Crystal & Space group & Method & Energy relative to the composition-weighted average of Cs2LiLaCl6 and K2LiLaCl6 in their Fm-3m forms [meV/atom] \\
\hline
Cl6 Cs1 K1 La1 Li1 & I-4m2, No. 119 & DFT (PBE) & 1.370 \\